Calculated properties

With r2SCAN, we obtain for interstitial H near the interface of SiO2 on 4H-SiC(11-20) (1.8 Å into the amorphous SiO2 from interface 1, bonded to 1 O at charge +1, bonded to 1 O at charge -1) (remark: one site in one model; a metastable level in HSE06; the H stays a proton, with its electrons on the stack's own atoms; the same calculation in HSE06 missed its lab check) a position of the 0/-1 charge transition level relative to the valence-band maximum of 4H-SiC of 1.11 eV.